Compound, Symmetry, Functional, Result
Ni5B2, C2/c, r2SCAN meta-GGA, imaginary part of the interband dielectric function at 0.5 eV 97; imaginary part of the interband dielectric function at 0.75 eV 67; imaginary part of the interband dielectric function at 1 eV 46; imaginary part of the interband dielectric function at 1.25 eV 37; imaginary part of the interband dielectric function at 1.5 eV 27; imaginary part of the interband dielectric function at 2 eV 16
Sr3Zn4Al2, C2/m, r2SCAN meta-GGA, imaginary part of the interband dielectric function at 3 eV 6.8; imaginary part of the interband dielectric function at 5 eV 4.0
Sc2Ga8Al, P4/mmm, r2SCAN meta-GGA, imaginary part of the interband dielectric function at 0.5 eV 92; imaginary part of the interband dielectric function at 0.75 eV 72; imaginary part of the interband dielectric function at 1 eV 64; imaginary part of the interband dielectric function at 1.25 eV 54; imaginary part of the interband dielectric function at 1.5 eV 45; imaginary part of the interband dielectric function at 2 eV 36
Mg5Pt2AgIn2, P4/mbm, r2SCAN meta-GGA, imaginary part of the interband dielectric function at 0.5 eV 164; imaginary part of the interband dielectric function at 0.75 eV 102; imaginary part of the interband dielectric function at 1 eV 59; imaginary part of the interband dielectric function at 1.25 eV 34; imaginary part of the interband dielectric function at 1.5 eV 23; imaginary part of the interband dielectric function at 2 eV 12
SrIn5, P6/mmm, r2SCAN meta-GGA, imaginary part of the interband dielectric function at 0.5 eV 100; imaginary part of the interband dielectric function at 0.75 eV 90; imaginary part of the interband dielectric function at 1 eV 68; imaginary part of the interband dielectric function at 1.25 eV 56; imaginary part of the interband dielectric function at 1.5 eV 44; imaginary part of the interband dielectric function at 2 eV 19
TaMnAl2, P4mm, r2SCAN meta-GGA, imaginary part of the interband dielectric function at 3 eV 29; imaginary part of the interband dielectric function at 5 eV 13
RhIrZn4Ge2, P-6m2, r2SCAN meta-GGA, imaginary part of the interband dielectric function at 0.5 eV 20; imaginary part of the interband dielectric function at 0.75 eV 14; imaginary part of the interband dielectric function at 1 eV 8.5; imaginary part of the interband dielectric function at 1.25 eV 8.3; imaginary part of the interband dielectric function at 1.5 eV 13; imaginary part of the interband dielectric function at 2 eV 13
AgCu8Se6, R-3, r2SCAN meta-GGA, imaginary part of the interband dielectric function at 3 eV 7.9; imaginary part of the interband dielectric function at 5 eV 6.8
LaAuZn3, Cmcm, r2SCAN meta-GGA, imaginary part of the interband dielectric function at 0.5 eV 82; imaginary part of the interband dielectric function at 0.75 eV 61; imaginary part of the interband dielectric function at 1 eV 44; imaginary part of the interband dielectric function at 1.25 eV 31; imaginary part of the interband dielectric function at 1.5 eV 23; imaginary part of the interband dielectric function at 2 eV 15
Sc8P4Se3, C2/m, r2SCAN meta-GGA, imaginary part of the interband dielectric function at 0.5 eV 39; imaginary part of the interband dielectric function at 0.75 eV 21; imaginary part of the interband dielectric function at 1 eV 18; imaginary part of the interband dielectric function at 1.25 eV 11; imaginary part of the interband dielectric function at 1.5 eV 8.4; imaginary part of the interband dielectric function at 2 eV 6.6
La2Pt3AuSb4, P-4m2, r2SCAN meta-GGA, imaginary part of the interband dielectric function at 3 eV 12; imaginary part of the interband dielectric function at 5 eV 7.3
YPdZn4, F-43m, r2SCAN meta-GGA, imaginary part of the interband dielectric function at 3 eV 10; imaginary part of the interband dielectric function at 5 eV 7.1
V2NiRh, I4/mmm, r2SCAN meta-GGA, imaginary part of the interband dielectric function at 3 eV 22; imaginary part of the interband dielectric function at 5 eV 9.6
Zr4Ge3Si, Pm, r2SCAN meta-GGA, imaginary part of the interband dielectric function at 3 eV 14; imaginary part of the interband dielectric function at 5 eV 12
SrAl, P63/mmc, r2SCAN+rVV10, imaginary part of the interband dielectric function at 3 eV 4.7; imaginary part of the interband dielectric function at 5 eV 3.7
Bi3Sb, R3m, r2SCAN+rVV10, imaginary part of the interband dielectric function at 0.5 eV 105; imaginary part of the interband dielectric function at 0.75 eV 74; imaginary part of the interband dielectric function at 1 eV 69; imaginary part of the interband dielectric function at 1.25 eV 68; imaginary part of the interband dielectric function at 1.5 eV 62; imaginary part of the interband dielectric function at 2 eV 49
La2PdGa12, P4/nbm, r2SCAN meta-GGA, imaginary part of the interband dielectric function at 0.5 eV 85; imaginary part of the interband dielectric function at 0.75 eV 52; imaginary part of the interband dielectric function at 1 eV 41; imaginary part of the interband dielectric function at 1.25 eV 38; imaginary part of the interband dielectric function at 1.5 eV 31; imaginary part of the interband dielectric function at 2 eV 26
LaPdAl4, Pmma, r2SCAN meta-GGA, imaginary part of the interband dielectric function at 3 eV 18; imaginary part of the interband dielectric function at 5 eV 7.5
CoRh3Zn2, P4/mmm, r2SCAN meta-GGA, imaginary part of the interband dielectric function at 0.5 eV 31; imaginary part of the interband dielectric function at 0.75 eV 36; imaginary part of the interband dielectric function at 1 eV 53; imaginary part of the interband dielectric function at 1.25 eV 34; imaginary part of the interband dielectric function at 1.5 eV 29; imaginary part of the interband dielectric function at 2 eV 22
Y2MgCoC, P4/mmm, r2SCAN meta-GGA, imaginary part of the interband dielectric function at 0.5 eV 57; imaginary part of the interband dielectric function at 0.75 eV 35; imaginary part of the interband dielectric function at 1 eV 21; imaginary part of the interband dielectric function at 1.25 eV 18; imaginary part of the interband dielectric function at 1.5 eV 19; imaginary part of the interband dielectric function at 2 eV 15
MgZr6Sb2, P-62m, r2SCAN meta-GGA, imaginary part of the interband dielectric function at 3 eV 11; imaginary part of the interband dielectric function at 5 eV 8.2
La3ZnN, Pnma, r2SCAN+rVV10, imaginary part of the interband dielectric function at 3 eV 6.9; imaginary part of the interband dielectric function at 5 eV 5.5
CuZnAl, Imm2, r2SCAN meta-GGA, imaginary part of the interband dielectric function at 3 eV 15; imaginary part of the interband dielectric function at 5 eV 5.5
FeRh2Pd, R-3m, r2SCAN meta-GGA, imaginary part of the interband dielectric function at 3 eV 14; imaginary part of the interband dielectric function at 5 eV 5.3